Relaxed structures from a DFT study of C on Si's site near the interface of SiO2 on 4H-SiC(1-100)

They can include metastable forms and reference structures, such as a clean host or a free molecule. Learned potentials proposed many of the starting structures, and made any amorphous part.

A periodic cell (C161H8O138Si223, charge -2), relaxed in HSE06:
530
Lattice="12.3112 10.0772 0 -12.3112 10.0772 0 -0.1149 0.7693 25.09" pbc="T T T"
Si -4.68 5.167 0.195
Si 4.531 5.282 0.19
C -4.538 7.073 0.204
C 7.769 7.075 0.207
C -7.694 7.195 0.158
C 4.612 7.195 0.171
H -9.269 10.031 0.185
H 3.041 10.029 0.19
Si -4.685 15.246 0.191
Si 4.535 15.358 0.189
C 1.497 17.261 0.25
Si 1.484 5.294 0.332
C 1.496 7.183 0.255
Si 1.486 15.37 0.328
Si -1.558 5.146 0.373
C -1.562 7.037 0.383
Si -1.56 15.223 0.367
C -1.565 17.114 0.376
Si 3.032 2.788 1.136
C -3.156 4.542 1.142
Si -9.247 7.764 1.138
Si -6.138 7.772 1.062
Si 3.062 7.764 1.146
Si 6.17 7.772 1.068
Si 3.032 12.864 1.139
C -3.157 14.62 1.137
C -6.232 14.657 1.061
C 6.081 14.656 1.062
Si -0.011 2.649 1.173
Si -3.122 2.698 1.242
C -0.006 4.536 1.19
C 3.039 4.68 1.199
Si -3.091 7.758 1.211
Si -0.024 7.76 1.2
Si 9.217 7.758 1.21
C -9.262 9.632 1.208
C -0.071 9.639 1.212
C 3.048 9.632 1.213
C -6.138 9.656 1.173
C -3.114 9.654 1.196
C 6.172 9.657 1.177
C 9.195 9.654 1.198
Si -0.011 12.726 1.173
Si -6.211 12.771 1.151
Si -3.122 12.775 1.24
Si 6.101 12.77 1.154
C -0.006 14.613 1.184
C 3.041 14.758 1.197
Si -0.026 17.838 1.193
C -0.072 19.716 1.208
C 1.534 2.089 2.039
Si -7.714 10.283 2.033
Si 4.596 10.282 2.039
C -7.756 12.181 2.012
C 1.533 12.166 2.042
C 4.555 12.181 2.016
C -1.564 2.082 2.081
Si -10.807 10.273 2.054
Si -4.642 10.27 2.103
Si -1.584 10.265 2.111
Si 1.504 10.273 2.059
Si 7.668 10.269 2.106
Si 10.727 10.265 2.11
C -4.674 12.166 2.076
C -1.564 12.16 2.081
C 7.637 12.165 2.078
Si -6.197 5.22 2.884
Si -3.13 5.215 2.927
Si 6.112 5.221 2.885
C -6.159 7.12 2.858
C 3.055 7.141 2.93
C 6.15 7.12 2.863
Si -3.13 15.292 2.923
C -0.024 17.181 2.949
C 3.057 17.219 2.924
Si -0.026 5.203 2.962
Si 3.047 5.254 2.962
C -3.101 7.111 2.958
C -0.023 7.103 2.955
Si -0.026 15.28 2.958
Si 3.048 15.332 2.959
C -3.103 17.188 2.957
Si -1.568 2.708 3.842
Si 1.515 2.711 3.824
C -4.666 4.597 3.808
C -1.585 4.595 3.821
C 1.513 4.6 3.849
C 4.587 4.605 3.811
Si -4.645 7.739 3.819
Si -1.561 7.735 3.848
Si 1.515 7.749 3.839
Si 7.663 7.739 3.823
Si -7.705 7.756 3.79
Si 4.604 7.755 3.797
C -10.81 9.638 3.827
C -7.714 9.644 3.809
C 1.502 9.638 3.832
C 4.596 9.644 3.815
Si -7.739 12.791 3.806
Si -4.659 12.788 3.835
Si -1.569 12.784 3.842
Si 1.514 12.787 3.825
Si 4.572 12.79 3.808
Si 7.653 12.787 3.838
C -4.665 14.676 3.804
C -1.583 14.672 3.819
C 1.513 14.677 3.847
C 4.588 14.681 3.811
Si -1.563 17.812 3.844
Si 1.515 17.828 3.831
C -4.641 9.627 3.853
C -1.574 9.624 3.862
C 7.668 9.627 3.857
C 10.736 9.624 3.861
Si -0.031 0.19 4.728
C -0.03 2.086 4.71
Si -9.263 10.267 4.705
Si -6.186 10.27 4.713
Si -3.108 10.263 4.741
Si -0.03 10.265 4.733
Si 3.047 10.263 4.712
Si 6.122 10.267 4.721
Si 9.203 10.263 4.742
C -9.266 12.162 4.7
C -6.198 12.162 4.69
C -3.111 12.161 4.717
C -0.03 12.163 4.711
C 3.044 12.161 4.703
C 6.113 12.161 4.693
C 9.201 12.161 4.718
Si -4.653 5.231 5.593
Si -1.577 5.23 5.602
Si 1.503 5.23 5.628
Si 4.585 5.231 5.593
C -7.715 7.128 5.572
C -4.646 7.122 5.59
C -1.567 7.121 5.614
C 1.509 7.125 5.615
C 4.593 7.128 5.579
C 7.662 7.124 5.594
Si -4.655 15.309 5.589
Si -1.578 15.307 5.601
Si 1.503 15.308 5.622
Si 4.587 15.309 5.589
C -1.568 17.197 5.611
C 1.509 17.202 5.609
Si -0.038 2.715 6.485
Si 3.039 2.712 6.475
C -3.11 4.601 6.484
C -0.051 4.603 6.494
C 3.049 4.602 6.497
Si -3.107 7.749 6.495
Si -0.033 7.746 6.514
Si 3.053 7.743 6.499
Si 6.125 7.749 6.485
Si -6.18 7.751 6.474
C -9.268 9.636 6.478
C -6.183 9.637 6.477
C -3.103 9.637 6.504
C -0.034 9.635 6.501
C 3.041 9.634 6.486
C 6.123 9.638 6.488
C 9.209 9.638 6.505
Si -6.191 12.79 6.46
Si -3.108 12.789 6.493
Si -0.041 12.788 6.486
Si 3.037 12.785 6.475
Si 6.121 12.784 6.462
Si 9.207 12.789 6.494
C -6.189 14.676 6.457
C -3.11 14.678 6.48
C -0.047 14.678 6.496
C 3.049 14.677 6.494
C 6.118 14.673 6.463
Si -3.109 17.826 6.494
Si -0.035 17.825 6.504
Si 3.056 17.825 6.485
C -0.035 19.712 6.496
C 1.489 2.085 7.348
C -7.725 12.161 7.318
C -4.652 12.164 7.347
C 4.584 12.158 7.321
C 7.661 12.163 7.347
C -1.565 2.095 7.391
Si -10.809 10.271 7.376
Si -7.725 10.269 7.355
Si -4.646 10.271 7.372
Si -1.566 10.272 7.4
Si 1.501 10.264 7.388
Si 4.578 10.261 7.371
Si 7.665 10.27 7.375
Si 10.747 10.275 7.396
C -1.568 12.172 7.39
C 1.49 12.161 7.352
C -6.17 7.121 8.236
C 6.131 7.125 8.248
Si -6.2 15.306 8.233
Si 6.12 15.307 8.233
Si -3.102 5.236 8.269
Si -0.051 5.231 8.289
Si 3.047 5.22 8.301
C -3.106 7.128 8.264
C -0.044 7.125 8.29
C 3.052 7.12 8.277
Si -3.111 15.313 8.264
Si -0.059 15.309 8.283
Si 3.048 15.306 8.283
C -3.109 17.206 8.263
C -0.045 17.2 8.282
C 3.057 17.2 8.266
Si 1.485 2.713 9.123
C -4.659 4.602 9.092
C 1.469 4.599 9.143
Si -7.69 7.74 9.136
Si -4.641 7.758 9.147
Si 7.662 7.755 9.149
C -10.821 9.629 9.147
C -7.717 9.617 9.11
C -4.639 9.642 9.137
C 4.576 9.619 9.136
C 7.672 9.641 9.141
Si -7.731 12.797 9.077
Si -4.659 12.795 9.119
Si 1.475 12.78 9.122
Si 4.585 12.786 9.073
Si 7.66 12.792 9.117
C -4.661 14.681 9.089
C 1.48 14.673 9.145
Si 1.505 17.827 9.149
Si -1.56 2.724 9.185
C -1.588 4.613 9.216
C 4.618 4.606 9.151
Si 1.507 7.739 9.177
Si 4.604 7.728 9.167
Si -1.584 7.755 9.185
C -1.565 9.647 9.17
C 1.49 9.633 9.162
C 10.751 9.645 9.169
Si -1.57 12.798 9.183
C -1.592 14.691 9.207
C 4.605 14.677 9.158
Si -1.588 17.834 9.177
C -9.269 12.1 9.876
C 3.041 12.131 9.889
C -6.209 12.157 9.947
C 6.105 12.153 9.939
Si -9.256 10.234 9.992
Si 3.035 10.232 10.041
Si -6.192 10.276 9.99
Si -3.104 10.286 10.041
Si 6.114 10.268 9.993
Si 9.211 10.284 10.04
C -3.126 12.169 10.01
C 9.192 12.165 10.009
C -0.022 2.105 10.096
Si -0.035 10.275 10.093
C -0.027 12.185 10.094
Si -0.028 20.36 10.081
Si -4.662 5.246 10.841
Si -4.685 15.32 10.84
C -7.644 7.125 10.916
C -4.636 7.145 10.925
C 1.51 7.126 10.946
C 4.637 7.117 10.948
C 7.667 7.145 10.924
Si 1.473 15.327 10.914
C 1.512 17.216 10.924
Si 1.536 5.217 10.965
Si 4.585 5.204 11.018
Si -1.578 5.266 11.036
C -1.605 7.16 10.982
Si -1.609 15.347 11.017
Si 4.647 15.311 10.968
C -1.609 17.24 10.976
C 3.041 4.533 11.647
Si -9.287 12.817 11.562
Si 3.023 12.795 11.579
Si -6.266 12.774 11.703
Si 6.059 12.76 11.688
C 3.033 14.687 11.719
C -3.192 4.573 11.778
Si 3.082 7.703 11.812
Si -6.138 7.821 11.827
Si -0.035 7.773 11.813
Si 6.149 7.807 11.82
C -9.238 9.583 11.774
C 3.032 9.588 11.834
C -6.186 9.693 11.755
C -3.104 9.712 11.823
C 6.12 9.685 11.754
C 9.216 9.706 11.826
Si -3.117 12.778 11.786
Si 9.207 12.769 11.782
C -6.111 14.64 11.846
C 6.205 14.634 11.84
C -3.208 14.659 11.778
Si 3.112 17.795 11.757
Si -3.149 17.908 11.849
Si -0.04 17.854 11.795
Si -0.009 2.763 11.92
C -0.032 4.654 11.948
Si -3.136 7.836 11.854
C -0.04 9.641 11.875
Si -0.026 12.848 11.908
C -0.06 14.747 11.925
C -0.025 19.713 11.876
C 4.503 12.188 12.54
C 1.606 2.057 12.635
Si -7.733 10.322 12.644
Si 7.634 10.338 12.648
C -7.817 12.201 12.564
C -4.723 12.213 12.625
C 1.602 12.177 12.611
C 7.595 12.202 12.609
C -1.583 2.091 12.704
Si -10.738 10.236 12.676
Si -4.674 10.347 12.659
Si 4.565 10.292 12.653
C -1.587 12.185 12.694
Si -1.561 10.309 12.791
Si 1.513 10.269 12.757
Si 10.758 10.299 12.793
O -3.626 4.939 13.134
O -3.634 15.031 13.133
O 3.295 17.022 13.205
O -0.121 7.103 13.3
O 3.272 7.058 13.285
O -0.1 17.199 13.295
O 6.386 7.506 13.444
Si 2.991 15.434 13.422
O -5.916 7.503 13.451
O -3.336 7.569 13.476
Si -5.184 14.538 13.508
Si 7.147 14.517 13.505
O -3.337 17.652 13.477
Si 0.107 5.526 13.634
Si 0.077 15.611 13.614
H -1.647 2.494 13.724
H -1.652 12.57 13.72
O 2.078 2.56 13.912
O 2.117 12.708 13.868
O -5.006 12.927 13.863
O 7.306 12.904 13.85
H -7.695 9.846 14.041
Si -8.612 13.005 14.042
H 4.628 9.864 14.061
Si 3.758 12.892 14.063
O -10.573 9.663 14.188
O -4.713 9.729 14.169
O 7.611 9.733 14.163
O 1.569 15.376 14.163
O 3.977 4.505 14.311
O 1.54 5.354 14.32
Si 3.059 5.859 14.342
Si -4.636 8.105 14.315
Si 7.658 8.106 14.298
O 1.404 10.057 14.333
O 4.004 14.511 14.299
O 10.825 9.833 14.375
O -1.574 9.87 14.358
O -0.921 5.055 14.8
O -5.734 15.21 14.846
O -5.68 5.08 14.86
O -0.876 15.231 14.865
C 1.711 9.116 15.415
O 4.253 12.143 15.364
O -8.131 12.26 15.389
Si 1.785 19.025 15.63
O 2.793 17.745 15.74
O 3.429 6.484 15.757
O -4.594 7.823 15.905
O 7.681 7.817 15.881
O 0.381 8.705 15.865
Si -1.033 9.462 15.852
O 0.253 18.577 15.944
Si -1.111 19.464 15.895
O -1.216 3.043 16.434
Si -0.915 4.636 16.356
Si -0.797 14.798 16.423
Si 6.115 15.124 16.388
O 2.162 10.08 16.453
O -1.216 13.243 16.503
Si -5.909 15.086 16.451
O 5.049 16.348 16.503
O -2.232 8.61 16.568
O -2.335 18.718 16.621
O -9.967 10.043 16.697
Si -8.321 7.434 16.823
O 11.543 10.646 16.833
O -0.95 10.748 16.824
Si 4.249 7.124 16.941
O 4.484 8.738 16.859
Si 4.285 12.717 16.866
Si -8.006 12.886 16.861
O 5.568 13.7 16.941
O 5.659 6.314 17.041
O -7.646 8.92 17.044
O -6.653 13.744 16.971
O -4.397 14.955 16.961
O 0.516 4.862 17.125
O -2.137 5.365 17.107
O 0.686 14.954 17.082
O 3.08 3.817 17.192
O -4.87 5.224 17.248
Si -3.69 8.334 17.192
Si 8.508 8.296 17.212
O 3.078 13.744 17.177
O -1.85 15.611 17.333
Si 3.448 9.91 17.391
Si -0.538 2 17.461
Si -0.613 12.12 17.498
Si -8.645 10.089 17.639
O 1.019 2.373 17.684
O 4.228 11.341 17.706
Si 1.61 3.879 17.837
O -8.003 11.56 17.805
O 0.947 12.439 17.775
O -4.434 9.614 17.938
Si 1.644 13.892 17.861
Si -3.485 5.497 17.983
O 7.793 9.57 17.977
Si -3.322 15.525 17.991
O 3.256 17.15 18.228
O 3.389 6.866 18.299
O -3.579 7.107 18.292
O -3.705 17.103 18.253
O -1.19 2.148 18.929
O 3.035 9.431 18.901
O -1.273 12.263 18.968
O -3.428 4.346 19.149
O -9.052 9.589 19.131
O -3.359 14.448 19.217
O 1.806 4.278 19.391
O 1.871 14.345 19.398
Si -8.948 8.02 19.535
Si 3.324 7.961 19.482
Si -4.25 10.19 19.474
Si 8.031 10.178 19.496
O -2.686 9.789 19.648
O 9.606 9.78 19.63
O 7.9 11.843 19.773
O -4.388 11.852 19.781
O -7.477 7.76 20.143
O 4.792 7.918 20.161
Si -3.727 13.313 20.34
Si 8.564 13.312 20.306
O -0.59 8.164 20.374
O -5.276 9.303 20.436
O -0.598 18.24 20.363
Si -1.006 2.161 20.532
O 2.107 7.591 20.463
O 7.046 9.31 20.498
O 2.108 17.753 20.467
Si -1.019 12.25 20.56
Si -1.605 9.38 20.765
Si -1.623 19.452 20.753
Si 1.214 4.33 20.884
Si 1.24 14.406 20.877
O 0.461 15.828 21.034
O -2.398 2.775 21.075
O 0.2 3.084 21.067
O 0.411 5.734 21.064
Si 0.643 7.341 21.07
Si -6.186 8.072 21.055
Si 6.096 8.09 21.074
O -0.751 10.73 21.066
O 11.548 10.72 21.052
O 0.199 13.184 21.055
Si 0.648 17.437 21.065
O 6.886 6.671 21.245
O -2.402 12.848 21.153
O -5.371 6.678 21.259
O -4.534 14.253 21.441
O 7.801 14.252 21.438
O 2.443 4.147 21.962
O -2.603 8.972 21.965
O 9.7 8.975 21.959
O 2.455 14.216 21.968
Si -4.502 5.642 22.167
Si -4.536 15.727 22.155
O -3.101 16.516 22.342
O -3.066 6.425 22.363
O -6.817 8.374 22.511
O 0.656 7.888 22.582
O 5.503 8.351 22.554
O 0.648 17.97 22.58
Si -2.923 7.888 23.081
O -9.368 8.984 23.139
O 2.943 8.985 23.146
Si -2.939 17.968 23.075
Si 2.744 4.513 23.507
Si 2.75 14.585 23.511
Si -7.825 8.937 23.616
Si 4.481 8.935 23.631
O -4.988 5.466 23.72
Si 1.413 8.79 23.661
O -11.549 10.299 23.703
O 0.763 10.297 23.706
O -5.003 15.553 23.716
Si 1.413 18.87 23.658
O 4.091 5.425 23.772
O -7.335 10.499 23.755
O 4.973 10.499 23.76
O 4.098 15.497 23.772
O 1.459 5.42 23.926
O -4.296 8.238 23.922
O 8.008 8.246 23.926
O -1.814 10.945 23.919
O 10.493 10.946 23.917
O -4.659 10.979 23.883
O 7.649 10.982 23.885
O 1.465 15.497 23.923
H -1.626 15.579 24.044
H -1.622 5.5 24.052
O -1.653 8.108 24.068
O -1.664 18.18 24.059
Si -0.328 1.036 24.584
O 2.863 3.268 24.581
Si -0.326 11.111 24.587
Si -6.133 11.199 24.574
Si 6.175 11.198 24.578
Si -3.237 11.286 24.624
Si 9.071 11.286 24.626
O 2.865 13.342 24.585
O -0.091 2.652 24.784
O -0.088 12.728 24.785
O -6.347 12.805 24.763
O 5.962 12.805 24.766
O -3.226 12.905 24.83
O 9.084 12.906 24.832
